First-principles data

Calculations on Zn3Si5P6 in R3, no. 146 with LAK yield a crystal density of 3.15 g cm⁻³ and an energy above the lowest-energy combination of other phases of 3 meV per atom. With r2SCAN, we obtain for NaCaCrVO4 in P2/m a calculated bandgap energy of 0.9 eV.